Computed values

compound  theory  remark  rate per path of hopping on the terrace (25 °C) [s⁻¹]  rate per path of hopping on the terrace (100 °C) [s⁻¹]  rate per path of hopping on the terrace (250 °C) [s⁻¹]  rate per path of hopping on the terrace (400 °C) [s⁻¹]
a single Rh adatom at an A step (with a square microfacet), with Cu in every second site of its edge, of Rh(111)  transition-state theory on PBEsol  the same calculation in r2SCAN+rVV10 missed its lab check on barriers; the added element's arrangement is assumed  1.5e+09  6.5e+09  3.6e+10  9.2e+10
isolated Ru adatom at the B-type step of Ru(0001), triangular microfacet, with every third step-edge site occupied by Mg  transition-state theory on RPBE with PBEsol's prefactor  the same calculation in r2SCAN+rVV10 missed its lab check on barriers; the adatom is metastable, as it's lower once it enters or rearranges the surface; functionals disagree on its spin; the added element's arrangement is assumed  0.83  280  220000  8.6e+06
Cu/Cu(111), single adatom at an A-type step with alternating Cu and Sn edge atoms  transition-state theory on r²SCAN+rVV10  this method missed its lab check on barriers; the adatom is metastable, as it's lower once it enters or rearranges the surface; the added element's arrangement is assumed; only a scale, as the barrier is under 3 kT  1.2e+11  2.2e+11  4.1e+11  5.8e+11
isolated Ir adatom at an Cu-alloyed B-type step edge on Ir(111) (Cu in alternate edge sites)  transition-state theory on RPBE with r²SCAN+rVV10's prefactor  the same calculation in r2SCAN+rVV10 missed its lab check on barriers; the adatom is metastable, as it's lower once it enters or rearranges the surface; the added element's arrangement is assumed  94000  2.9e+06  1.5e+08  1.3e+09
a single Ta adatom at a close-packed step of Mo(110)  transition-state theory on RPBE with r²SCAN+rVV10's prefactor  the same calculation in r2SCAN+rVV10 missed its lab check on barriers  1700  100000  1.1e+07  1.5e+08